Simulation summary

hexagonal S1 Sb3 Zr5(11-22) (space group P6_3/mcm, #193), top layer Sb, then 2 Zr by r2SCAN -> outward relaxation of surface Sb atoms relative to the slab center -0.09 Å
CsCl-type PdIn(100), top layer a half layer of In, then Pd by r2SCAN -> outward relaxation of surface In atoms relative to the slab center -0.18 Å
monoclinic P1 Rh1 Sb1(100) (space group P2_1/c, #14), top layer Sb, then Rh by r2SCAN -> outward relaxation of surface Sb atoms relative to the slab center 0.04 Å
Zn2SnGeN4 (space group Pmn21), (110) surface, ending in GeN over ZnN by r2SCAN -> outward relaxation of surface Ge atoms relative to the slab center -0.31 Å, outward relaxation of surface N atoms relative to the slab center 0.00 Å
BaZn13 (space group Fm-3c), (110) surface, ending in half a plane of BaZn over Zn by r2SCAN -> outward relaxation of surface Ba atoms relative to the slab center 0.03 Å, outward relaxation of surface Zn atoms relative to the slab center -0.01 Å
orthorhombic B4 Mo1 Y1(211) (space group Pbam, #55), top layer B4 Mo1 Y1, then B4 Mo1 Y1 by r2SCAN -> outward relaxation of surface Y atoms relative to the slab center 0.01 Å
Eu3Bi2S4F4 (space group I4/mmm), (103) surface, ending in S (out of SF) over Bi, F (out of SF) and Eu by r2SCAN+rVV10 -> outward relaxation of surface S atoms relative to the slab center 0.03 Å
cubic Ga1 S8 V4(110) (space group F-43m, #216), top layer S, then S and V by r2SCAN -> outward relaxation of surface S atoms relative to the slab center 0.10 Å